DFT results

Q: What does r²SCAN give for an O atom (bonded to 2 Ga and 1 Zn; 2.92 Å from the defect) at an O vacancy (charge 0; the missing O was bonded to 4 Zn; nearest metals Zn at 1.6 Å, Zn at 1.8 Å, Zn at 1.8 Å, Zn at 2.9 Å and Zn at 3.1 Å) in amorphous In-Ga-Zn oxide (In:Ga:Zn = 1:3:6) (remark: not checked against measurements; a learned potential made the glass; with the core hole its sign may differ)?
A: The initial-state O 1s binding-energy shift (relative to its element's mean in the defect-free film) is 0.44 eV and the initial-state O 1s binding-energy shift (relative to the same atom without the defect) is -0.01 eV.

Q: What does PBEsol on rescaled r²SCAN geometries give for F at a vacancy trap on the Ta sublattice of hexagonal Ta5N6 in No. 193 (energetically most favorable Ta site, F adjacent to 2 Ta and 4 N, including the cost of creating the vacancy, relative to gas-phase F2 and elemental Ta) (remark: not checked against measurements; the real crystal is probably full of vacancies, unlike this ideal one; a site further from the vacancy may bind it more)?
A: The solution energy (without zero-point energy) is 0.67 eV and the solution energy (with zero-point energy from r2SCAN) is 0.72 eV.

Task: estimate the r²SCAN on HSE06 geometries result for C on N's site next to C on N's site in Si2N2O in Cmc21 (charge -1, spin 1/2, about C1 symmetry, nucleus: Si with 1 O at 1.64 Å, 2 N at 1.72 to 1.73 Å and 1 C at 1.79 Å, 1.79 Å from the atom with the most spin).
Answer: net spin on the atom (in its Voronoi cell) 0.017 electrons

Q: What does r²SCAN+rVV10 give for an unsupported ultrathin film of rutile-phase GeO2 (P42/mnm) consisting of 10 cation planes parallel to (001) (2×2 in-plane cell, uptake of 4 H2O per face per 78 Å²) (remark: this method missed its lab check)?
A: The surface energy (mean of both faces, relative to the crystal and free H2O at 0 K) is 0.66 J/m² and the energy change from the bare film (per H2O taken up, negative if favorable) is -2.301 eV.

Q: What does r²SCAN with HSE06 band edges give for Pd_Te in alpha-TeO2 (remark: less sure for a partly filled d or f shell; the host's gap may be too narrow)?
A: The transition level above valence band (+1/0) is 0.81 eV, the transition level below conduction band (+1/0) is 3.35 eV, the transition level above valence band (0/-1) is 1.10 eV, the transition level below conduction band (0/-1) is 3.07 eV, the transition level above valence band (-1/-2) is 1.60 eV and the transition level below conduction band (-1/-2) is 2.57 eV.

Task: estimate the HSE result for tungsten on the zinc site with added hydrogen near the interface of a-Al2O3 on a-InGaZn4O7 (6.9 Å into the a-InGaZn4O7 from interface 1) (remark: one site in one model).
Answer: net spin moment (charge state +5) 0.00 μB

Q: What does harmonic transition-state theory on rev-vdW-DF2 give for the surface reaction SiH2I2* → SiHI2* + H* over CoSi(100) (Co/Si termination) at an iPr-dad coverage of 0.6 per nm² (1.56 nm² cell, iPr-dad: 1,4-diisopropyl-1,4-diazabutadiene) (remark: this method missed its lab check on clean surfaces' barriers; an adsorbed state may be short-lived)?
A: The log10 of the backward rate constant in s⁻¹ (300 °C, per site at unit coverages) is 7.6.

Task: estimate the HSE06+rVV10 on r²SCAN+rVV10 geometries result for Pb single atom + V_S(top) + V_S(bottom), nearest pair, in free-standing 1T-SnS2 monolayer (remark: not checked against measurements).
Answer: barrier to pass through the sheet from its deepest site 2.07 eV

Q: What does DD-r²SCAN give for Pt_Si in 3C-SiC in No. 216 (lowest-energy structure taken separately for each charge) (remark: not checked against measurements)?
A: The lowest principal value of the elastic dipole (positive if it expands the crystal) (charge +1, Fermi level at the valence band top) is 6.6 eV, the middle principal value of the elastic dipole (positive if it expands the crystal) (charge +1, Fermi level at the valence band top) is 6.6 eV and the highest principal value of the elastic dipole (positive if it expands the crystal) (charge +1, Fermi level at the valence band top) is 13.1 eV.

Q: What does HSE give for a near-interface V_Si at Al2O3/4H-SiC(0001) (d = 0.8 Å into 4H-SiC at interface 1 (Si face (0001) facing Al2O3), bonds to 3 C + 1 O) (remark: one site in one model; the defect moves or rebonds away from this site; a broken-symmetry spin state)?
A: The net spin moment (charge state 0) is 0.00 μB, the shortest distance across the vacancy, O-C (charge state 0) is 1.36 Å and the largest Hirshfeld spin of one atom, on C (charge state 0) is 0.49 μB.

Task: estimate the r²SCAN on HSE06 geometries result for the Ca_Al–Zr_Al pair in alpha-Al2O3 in No. 167 (charge +2, spin 1, about C1 symmetry, nucleus: Al with 6 O at 1.80 to 2.03 Å, 1.97 Å from the atom with the most spin, mean of 2 alike).
Answer: quadrupole coupling eQVzz/h of ²⁷Al 4.82 MHz and net spin on the atom (in its Voronoi cell) -0.006 electrons

Task: estimate the PBE0-D3(BJ)//ωB97X-D3(BJ) result for the pre-reaction complex for the gas-phase abstraction reaction SnCl4 + SiCl3 → SnCl3 + SiCl4 (total electron spin 1/2) (remark: not checked against measurements).
Answer: enthalpy at 298 K relative to the separated reactants -16.9 kJ/mol